First-principles data

Compound, Symmetry, Theory, Result
monoclinic AcN6TmW2, C2/c, r2SCAN shifted to the HSE06 gap, n(0) 2.54; optical dielectric constant 6.45; refractive index at a wavelength of 589 nm 2.68; birefringence Δn at long wavelengths 0.130; Δn at 589 nm 0.144; reciprocal dispersive power 14
tetragonal GeLi2RaS4, I-42m, r2SCAN shifted to the HSE06 gap, n(0) 2.11; optical dielectric constant 4.47; refractive index at a wavelength of 589 nm 2.19; birefringence Δn at long wavelengths 0.003; Δn at 589 nm 0.005; reciprocal dispersive power 21
tetragonal N4SrWZn2, I-42m, r2SCAN shifted to the HSE06 gap, n(0) 2.49; optical dielectric constant 6.20; refractive index at a wavelength of 589 nm 2.62; birefringence Δn at long wavelengths 0.012; Δn at 589 nm 0.044; reciprocal dispersive power 14
CaAu(SeO3)2, C2/c, r2SCAN shifted to the HSE06 gap, "n(0) 1.98; optical dielectric constant 3.93; refractive index at a wavelength of 589 nm 2.16; birefringence Δn at long wavelengths 0.310; Δn at 589 nm 0.658; E_onset (direct absorption, α = 1/μm) 2.36 eV"
K4Na2AsP, P-6m2, r2SCAN+rVV10 shifted to the HSE06 gap, "n(0) 2.49; optical dielectric constant 6.19; refractive index at a wavelength of 589 nm 2.99; birefringence Δn at long wavelengths 0.025; Δn at 589 nm 0.111; E_onset (direct absorption, α = 1/μm) 1.12 eV"
monoclinic F8Hg2PbZn, P2/m, r2SCAN shifted to the HSE06 gap, n(0) 1.75; optical dielectric constant 3.07; refractive index at a wavelength of 589 nm 1.79; birefringence Δn at long wavelengths 0.040; Δn at 589 nm 0.044; reciprocal dispersive power 29
trigonal Ba6ClH2N3, P-3m1, r2SCAN+rVV10 shifted to the HSE06 gap, "n(0) 2.32; optical dielectric constant 5.37; refractive index at a wavelength of 589 nm 2.60; birefringence Δn at long wavelengths 0.006; Δn at 589 nm 0.013; E_onset (direct absorption, α = 1/μm) 2.28 eV"
monoclinic LiNb3O8, P21/c, r2SCAN shifted to the HSE06 gap, n(0) 2.23; optical dielectric constant 4.97; refractive index at a wavelength of 589 nm 2.30; birefringence Δn at long wavelengths 0.096; Δn at 589 nm 0.108; reciprocal dispersive power 25